Formula, Symmetry, System, Method, Remark, Result
CuFSeSr, P4/nmm, (001) in-plane biaxial strain of +0.75%, r2SCAN meta-GGA, doubtful, hole effective mass mh* harmonically averaged over directions 0.783 m_0
Ac2FeNaO6, Fm-3m, -, r2SCAN meta-GGA, not the ground state; doubtful, hole effective mass mh* harmonically averaged over directions 2.411 m_0
C6H9N3S2, P21, pressurized to 1.5 GPa, rVV10, doubtful, hole effective mass mh* harmonically averaged over directions 4.260 m_0
CCuN, R3m, -, TASK, -, hole effective mass mh* harmonically averaged over directions 2.412 m_0
Ba4CaTe5, R-3m, -, TM, -, hole effective mass mh* harmonically averaged over directions 0.496 m_0
CdCsF5Rb2, Immm, (100) in-plane biaxial strain of -0.75%, GLLB-SC, doubtful, hole effective mass mh* harmonically averaged over directions 2.162 m_0
Hf2Se10Sn2Zr, P-3m1, -, rev-vdW-DF2, doubtful: the gap is so narrow that the bands may be inverted, hole effective mass mh* harmonically averaged over directions 0.550 m_0
beta-Ge3N4, -, "+3% biaxial strain in (11-20), no Poisson relaxation", GGA-PBEsol, -, hole effective mass mh* harmonically averaged over directions 1.511 m_0; strain energy 28.62 meV/atom; average of the two in-plane principal stresses (tension taken as positive) 11.85 GPa
Na2Se4SnZn, I-42m, -, revTPSS, -, hole effective mass mh* harmonically averaged over directions 0.610 m_0
C4H6N2S2Sn, Pmmn, pressurized to 2 GPa, r2SCAN+rVV10+SOC, doubtful, hole effective mass mh* harmonically averaged over directions 2.731 m_0
O4SnSr2, P21/c, -, optB88-vdW, doubtful, hole effective mass mh* harmonically averaged over directions 3.923 m_0
Na2SSe3SnZn, Cm, -, MS0, doubtful, hole effective mass mh* harmonically averaged over directions 0.945 m_0
BiGeScTe4, -, freestanding sheet, r2SCAN meta-GGA, -, hole effective mass mh* harmonically averaged over directions 0.422 m_0
O10P2Sr2U, C2/m, -, r2SCAN meta-GGA, -, hole effective mass mh* harmonically averaged over directions 3.037 m_0
F6PtZn, R-3, -, GGA-PBEsol, -, hole effective mass mh* harmonically averaged over directions 3.243 m_0; Hill shear modulus 24.65 GPa; Young's modulus (Voigt–Reuss–Hill average) 60.38 GPa; Poisson's ratio (Hill) 0.225; longitudinal acoustic velocity (polycrystalline average) 3.339 km s⁻¹; polycrystalline shear wave velocity 1.989 km s⁻¹
C34H20F4O2, P-1, at 6 GPa, mBEEF, doubtful, hole effective mass mh* harmonically averaged over directions 1.516 m_0
Ca3Bi3As2PS3, Cm, -, r2SCAN meta-GGA, -, hole effective mass mh* harmonically averaged over directions 0.473 m_0
HfO6PtSr2, C2/m, pressurized to 5 GPa, GGA-PBEsol, doubtful, hole effective mass mh* harmonically averaged over directions 3.264 m_0
O6Pd2SeTe, Cm, "+2% [010] uniaxial strain, lateral dimensions fixed", mBEEF, -, hole effective mass mh* harmonically averaged over directions 2.391 m_0
As2S2Se, R3m, (0001) in-plane biaxial strain of +0.5%, rev-vdW-DF2, doubtful, hole effective mass mh* harmonically averaged over directions 0.534 m_0
In3GaGe4O14, R-3m, -, LAK, -, hole effective mass mh* harmonically averaged over directions 2.330 m_0
Br3IrTe6, R-3c, +1.5% [0001] uniaxial strain, GLLB-SC, -, hole effective mass mh* harmonically averaged over directions 0.617 m_0
Ba2Mg4Si3GeO14, Pm, -, GGA-PBEsol, -, hole effective mass mh* harmonically averaged over directions 4.151 m_0
Pb2SeS, P-4m2, -, SCAN+rVV10, -, hole effective mass mh* harmonically averaged over directions 0.544 m_0
C4HfSiTi2, P3m1, -, AM05, -, hole effective mass mh* harmonically averaged over directions 1.283 m_0
HKO3Te, P-1, -, GGA-PBEsol, -, hole effective mass mh* harmonically averaged over directions 2.841 m_0
C14H16Cl2N2O6, P-1, pressurized to 2 GPa, DFT-LDA, doubtful, hole effective mass mh* harmonically averaged over directions 3.695 m_0
C2H8N2, P21/c, -, DFT-LDA, doubtful, hole effective mass mh* harmonically averaged over directions 1.520 m_0
SrPb2SnTe3S, Pm, -, GGA-PBEsol, doubtful, hole effective mass mh* harmonically averaged over directions 0.122 m_0
As2SSe2, R-3m, -, vdW-DF-C09, doubtful, hole effective mass mh* harmonically averaged over directions 0.349 m_0
AlBN4Sc2, Pm, -, GGA-PBEsol, -, hole effective mass mh* harmonically averaged over directions 0.638 m_0
Li2Sc2SiS6, Cc, -, LMBJ, doubtful, hole effective mass mh* harmonically averaged over directions 2.523 m_0